Calculated properties

With r2SCAN+rVV10, we obtain for the reaction [C4H9Si]H* + Ru(EtCp)2 → [C4H9Si]Ru(EtCp)* + EtCpH (Ru(EtCp)2 = bis(ethylcyclopentadienyl)ruthenium) at a full inhibitor layer of butylsilane (bound by SiH3(nBu) → SiC4H10* + H2; 6.3 per nm²) on clean (0001) facet of Ru (1.57 nm² of surface per supercell) (remark: not checked against measurements; from a constrained structure, not a true saddle; the reference layer relaxed to a lower form) an apparent activation energy relative to the separated reactants of 10.30 eV and a reaction barrier from the adsorbed state of 10.99 eV.
With rev-vdW-DF2//r2SCAN+rVV10, we obtain for the reaction SiH(NMe2)3 → Si(NMe2)3* + H* (SiH(NMe2)3 = tris(dimethylamino)silane) at a full inhibitor layer of butanethiol (bound by BuSH → C4H9S* + ½ H2; 6.1 per nm²), less one molecule per cell, on clean (111) facet of Cu (1.48 nm² of surface per supercell) (remark: not checked against measurements; a surface atom is drawn up, over an unknown barrier; from a constrained structure, not a true saddle) an apparent activation energy relative to the separated reactants of 2.95 eV, a reaction barrier from the adsorbed state of 3.38 eV and a shift of the transition-state energy by the inhibitor, inhibited less uninhibited surface, each at its best site of 3.50 eV.
Calculations on the reaction O-H* + HfCl4 → O-HfCl3* + HCl at a full inhibitor layer of pinacolborane (bound by HBpin + H* → BC6H12O2* + H2; 3.3 per nm²) on amorphous HfO2 with 6.7 OH per nm² (1.19 nm² cell) with optB88-vdW//r2SCAN+rVV10 (remark: not checked against measurements; from a constrained structure, not a true saddle; one patch of a glass that a learned potential made; the true top may be higher) yield an apparent activation energy relative to the separated reactants of 1.51 eV, a reaction barrier from the adsorbed state of 2.10 eV and a shift of the transition-state energy by the inhibitor, inhibited less uninhibited surface, each at its best site of 3.00 eV.
With rev-vdW-DF2//r2SCAN+rVV10, we obtain for the reaction O-H* + Hf(NMe2)4 → O-Hf(NMe2)3* + HNMe2 (Hf(NMe2)4 = tetrakis(dimethylamido)hafnium) at a full inhibitor layer of bis(dimethylamino)dimethylsilane (bound by SiMe2(NMe2)2 + H* → SiC4H12N* + C2H7N; 2.8 per nm²), less one molecule per cell, on (0001) surface of wurtzite CoO bearing 5.7 bridging OH groups per square nanometre, representing cobalt native oxide (1.40 nm² of surface per supercell) (remark: not checked against measurements; from a constrained structure, not a true saddle; this method nearly closes the oxide's gap) an apparent activation energy relative to the separated reactants of -0.08 eV and a reaction barrier from the adsorbed state of 0.63 eV.
With rev-vdW-DF2//r2SCAN+rVV10, we obtain for the reaction HfCp2Me2 → Hf(C5H5)2Me* + Me* (HfCp2Me2 = bis(cyclopentadienyl)dimethylhafnium) at a full inhibitor layer of aniline (bound by aniline → C6H6N* + ½ H2; 2.7 per nm²) on clean (110) facet of W (1.48 nm² of surface per supercell) (remark: not checked against measurements; from a constrained structure, not a true saddle; its electronic state is in doubt) an apparent activation energy relative to the separated reactants of 2.56 eV and a reaction barrier from the adsorbed state of 3.28 eV.
Calculations on the reaction [C6H5N]H* + InMe3 → [C6H5N]InMe2* + CH4 (InMe3 = trimethylindium) at a full inhibitor layer of aniline (bound by aniline + OH* → C6H6N* + H2O; 4.5 per nm²), less one molecule per cell, on non-crystalline Al₂O₃ with 7.2 surface OH groups per square nanometer (1.11 nm² of surface per supercell) with optB88-vdW//r2SCAN+rVV10 (remark: not checked against measurements; one patch of a glass that a learned potential made; the slab has a lower form) yield an apparent activation energy relative to the separated reactants of 0.31 eV, a reaction barrier from the adsorbed state of 1.54 eV, a ΔE_r for forming the adsorbed products from the non-interacting reactants of -1.01 eV and an overall reaction energy, separated reactants to separated products of -1.07 eV.
Calculations on the reaction O-[C3H9Si]* + Mo(MeCp)(CO)2(NO) → O-Mo(CO)2(NO)* + [C3H9Si]MeCp (Mo(MeCp)(CO)2(NO) = dicarbonyl(methylcyclopentadienyl)(nitrosyl)molybdenum) at a full inhibitor layer of (dimethylamino)trimethylsilane (bound by SiMe3(NMe2) + H* → SiC3H9* + C2H7N; 2.8 per nm²) on non-crystalline SiO₂ with 4.1 surface OH groups per square nanometer (1.45 nm² of surface per supercell) with r2SCAN+rVV10 (remark: not checked against measurements; from a constrained structure, not a true saddle; one patch of a glass that a learned potential made; the slab has a lower form) yield an apparent activation energy relative to the separated reactants of 3.59 eV and a reaction barrier from the adsorbed state of 4.16 eV.
Calculations on the reaction Mo(cht)(CO)3 → C10H7MoO3* + H* (by C-H scission, on the surface's metal atoms; Mo(cht)(CO)3 = tricarbonyl(cycloheptatriene)molybdenum) at a full inhibitor layer of bis(dimethylamino)dimethylsilane (bound by SiMe2(NMe2)2 → SiC4H12N* + C2H6N*; 1.1 per nm²), less one molecule per cell, on bare TiN(100) (1.78 nm² cell) with optB88-vdW//r2SCAN+rVV10 (remark: not checked against measurements) yield an apparent activation energy relative to the separated reactants of -0.55 eV, a reaction barrier from the adsorbed state of 1.37 eV, a shift of the transition-state energy by the inhibitor, inhibited less uninhibited surface, each at its best site of -0.10 eV and a ΔE_r for forming the adsorbed products from the non-interacting reactants of -0.98 eV.
Calculations on the reaction MoO2Cl2 → MoO2Cl* + Cl* at a full inhibitor layer of (dimethylamino)trimethylsilane (bound by SiMe3(NMe2) → SiC5H14N* + H*; 2.7 per nm²) on pristine Si–Co–Si trilayer-terminated CoSi₂(111) (1.10 nm² of surface per supercell) with r2SCAN+rVV10 (remark: not checked against measurements; the inhibitors move aside, over an unknown barrier; the top may be a constrained point on the way into the layer) yield an apparent activation energy relative to the separated reactants of -0.13 eV and a shift of the transition-state energy by the inhibitor, inhibited less uninhibited surface, each at its best site of 3.16 eV.
With rev-vdW-DF2//r2SCAN+rVV10, we obtain for the reaction AlCl3 → AlCl* + Cl* + Cl* at a full inhibitor layer of butanethiol (bound by BuSH → C4H9S* + ½ H2; 5.9 per nm²) on clean (110) facet of Mo (1.54 nm² of surface per supercell) (remark: not checked against measurements; from a constrained structure, not a true saddle; the inhibitors move aside, over an unknown barrier; the top may be a constrained point on the way into the layer) an apparent activation energy relative to the separated reactants of 1.89 eV.
With optB88-vdW//r2SCAN+rVV10, we obtain for the reaction CoCp(CO)2 → Co(C5H5)(CO)* + CO* (CoCp(CO)2 = dicarbonyl(cyclopentadienyl)cobalt) at a full inhibitor layer of acetylacetone (enol) (bound by Hacac → C5H7O2* + ½ H2; 2.7 per nm²), less one molecule per cell, on clean (0001) facet of Co (1.47 nm² of surface per supercell) (remark: not checked against measurements; from a constrained structure, not a true saddle) an apparent activation energy relative to the separated reactants of -1.74 eV, a reaction barrier from the adsorbed state of 0.36 eV and a shift of the transition-state energy by the inhibitor, inhibited less uninhibited surface, each at its best site of 0.59 eV.
With optB88-vdW//r2SCAN+rVV10, we obtain for the reaction O-H* + Ru(tmm)(CO)3 → O-Ru(CO)3(tmm·H)* (Ru(tmm)(CO)3 = tricarbonyl(trimethylenemethane)ruthenium) at a full inhibitor layer of ethanol (bound by EtOH + OH* → C2H5O* + H2O; 3.4 per nm²), less one molecule per cell, on amorphous MoO₃ with 4.1 OH/nm² (model of the native oxide on Mo) (1.46 nm² of surface per supercell) (remark: not checked against measurements; a higher saddle may lie on the way; a structure isn't fully relaxed; from a constrained structure, not a true saddle; one patch of a glass that a learned potential made) an apparent activation energy relative to the separated reactants of -0.19 eV, a reaction barrier from the adsorbed state of 0.72 eV and a shift of the transition-state energy by the inhibitor, inhibited less uninhibited surface, each at its best site of -0.19 eV.
Calculations on the reaction Ru(EtCp)2 → Ru(EtCp)* + EtCp* (Ru(EtCp)2 = bis(ethylcyclopentadienyl)ruthenium) at a full inhibitor layer of aniline (bound by aniline → C6H6N* + ½ H2; 3.0 per nm²) on clean (111) facet of Rh (0.99 nm² of surface per supercell) with r2SCAN+rVV10 (remark: not checked against measurements; an unconfirmed saddle; r2SCAN+rVV10's magnetism here may be an artefact; the inhibitors move aside, over an unknown barrier) yield an apparent activation energy relative to the separated reactants of 2.88 eV and a shift of the transition-state energy by the inhibitor, inhibited less uninhibited surface, each at its best site of 5.38 eV.
With ωB97M-V//r2SCAN+rVV10, we obtain for the reaction N-[C6H12BO2]* + Ru(EtCp)2 → N-Ru(EtCp)* + [C6H12BO2]EtCp (Ru(EtCp)2 = bis(ethylcyclopentadienyl)ruthenium) at a full inhibitor layer of pinacolborane (bound by HBpin + H* → BC6H12O2* + H2; 1.7 per nm²) on amorphous Si₃N₄, surface groups: 4.3 NH₂/nm² + 4.3 NH/nm² (1.16 nm² of surface per supercell) (remark: not checked against measurements; from a constrained structure, not a true saddle; its edge-sharing tetrahedra may be unusually reactive; one patch of a glass that a learned potential made; the slab has a lower form) an apparent activation energy relative to the separated reactants of 5.37 eV and a reaction barrier from the adsorbed state of 6.27 eV.
Calculations on the reaction HfCl4 → HfCl3* + Cl* at a full inhibitor layer of (dimethylamino)trimethylsilane (bound by SiMe3(NMe2) → SiC5H14N* + ½ H2; 1.9 per nm²), less one molecule per cell, on bare TaN(100) (cubic, distorted) (1.54 nm² of surface per supercell) with rev-vdW-DF2//r2SCAN+rVV10 (remark: not checked against measurements; its electronic state is in doubt; the ideal slab's distortion is peculiar to this cell) yield an apparent activation energy relative to the separated reactants of -2.17 eV, a reaction barrier from the adsorbed state of 0.58 eV and a ΔE_r for forming the adsorbed products from the non-interacting reactants of -2.76 eV.
With optB88-vdW//r2SCAN+rVV10, we obtain for the reaction C2H3O2* + H2 → AcOH + H* at a full inhibitor layer of acetic acid (bound by AcOH → C2H3O2* + ½ H2; 7.2 per nm²) on bare Pt(111) (1.67 nm² cell) (remark: r2SCAN+rVV10 missed its lab check on layers' densities and losses) an apparent activation energy relative to the separated reactants of 0.33 eV, a largest on-path barrier, referenced to a local minimum along the path of 0.25 eV, a ΔE_r for forming the adsorbed products from the non-interacting reactants of -0.53 eV, an overall reaction energy, separated reactants to separated products of 0.09 eV and a product desorption energy of 0.63 eV.
With HSE06-D3(BJ)//r2SCAN+rVV10, we obtain for the reaction O-H* + HfCp(NMe2)3 → O-Hf(NMe2)3* + CpH (HfCp(NMe2)3 = (cyclopentadienyl)tris(dimethylamido)hafnium) on (0001) facet of hexagonal La₂O₃ bearing 10.0 hydroxyl (OH) groups per square nanometer (1.20 nm² of surface per supercell) (remark: r2SCAN+rVV10 missed its lab check on barriers; a lower path may exist; other bonds change too; the slab has a lower form; the surface has many forms, and lower ones may exist) an apparent activation energy relative to the separated reactants of -0.89 eV.
Calculations on the reaction [C4H9O3P]H* + MoO2Cl2 → [C4H9O3P]MoO2Cl* + HCl at a full inhibitor layer of butylphosphonic acid (bound by BuPO3H2 + OH* → PC4H10O3* + H2O; 1.4 per nm²), less one molecule per cell, on amorphous WO₃ with an OH density of 4.1 nm⁻², as a model of native W oxide (1.46 nm² of surface per supercell) with r2SCAN+rVV10 (remark: not checked against measurements; a lower path may exist; from a constrained structure, not a true saddle; one patch of a glass that a learned potential made; the products lie above the transition state) yield an apparent activation energy relative to the separated reactants of -0.30 eV.